Calculated properties

With rev-vdW-DF2//r²SCAN+rVV10, we obtain for the reaction Si-N-H* + TaCl5 → Si-N-TaCl4* + HCl (next cycle's ligand exchange; following N-H* + SiCl4 → N-SiCl3* + HCl and then N-SiCl3* + NH3 → N-SiCl2(NH2)* + HCl and then N-SiCl2(NH2)* + NH3 → N-SiCl(NH2)2* + HCl and then N-SiCl(NH2)2* + NH3 → N-Si(NH2)3* + HCl; the grafted Si is bonded to one NH of the surface) on β-Si3N4(0001) slab with 6.0 NH2 and 6.0 NH surface sites per nm² (simulation box cross-sectional area: 1.50 nm2) (remark: not checked against measurements) a binding energy of the reactant to the surface (negative if bound) of -1.68 eV, a ΔE_rxn (separated reactants → separated products) of -0.59 eV, a reaction energy at the best site found, after byproduct desorption and relative to the separated reactants of -0.71 eV, a reaction energy from isolated reactants to adsorbed products (before desorption) of -0.93 eV and an energy change on desorption of the product molecule (adsorbed → gas) of 0.34 eV.
With r²SCAN+rVV10, we obtain for the reaction O-SiMe(NMe2)2* + NH3 → O-SiMe(NH2)(NMe2)* + HNMe2 (co-reactant's ligand exchange; following O-H* + SiMe(NMe2)3 → O-SiMe(NMe2)2* + HNMe2; the grafted Si is bonded to one O of the surface) on hydroxylated α-cristobalite SiO2(101) (single silanols, 4.9 OH/nm²) (simulation box cross-sectional area: 1.63 nm2) (remark: not checked against measurements) a binding energy of the reactant to the surface (negative if bound) of -0.67 eV, a ΔE_rxn (separated reactants → separated products) of 0.01 eV, a reaction energy at the best site found, after byproduct desorption and relative to the separated reactants of -0.09 eV, a reaction energy from isolated reactants to adsorbed products (before desorption) of -0.41 eV and an energy change on desorption of the product molecule (adsorbed → gas) of 0.42 eV.
Calculations on the reaction NH2(g) + H* → NH3(g) (abstraction by a radical) at a surface C atom on (110) diamond surface with H coverage (slab model with a 1.07 nm² lateral cell) with rev-vdW-DF2//r²SCAN+rVV10 (remark: not checked against measurements) yield an E_ads of the unreacted molecule (negative = bound) of -0.26 eV, a ΔE_rxn from the separated reactants to the separated products of -0.69 eV, a reaction energy from separated reactants to adsorbed products, before desorption of -0.92 eV and an energy needed to release the adsorbed product into the gas phase of 0.23 eV.
With HSE06-D3(BJ)//r²SCAN+rVV10 with a CCSD(T) cluster correction, we obtain for the etch step (*Ge)SiH2Cl + H(g) → *Ge• + SiH3Cl(g) (H• breaking the last Si-Ge back bond, from the Si side) on Ge(111) terminated with one H per outermost Ge atom (periodic surface cell, 1.25 nm² in area) (remark: not checked against measurements) an adsorption energy E_ads prior to reaction, with negative values for exothermic adsorption of -0.01 eV, a ΔE_rxn (separated reactants → separated products) of -1.02 eV, a reaction energy from the separated reactants to the adsorbed products, before desorption of -1.34 eV and an energy of the desorbed gaseous product relative to its adsorbed state of 0.32 eV.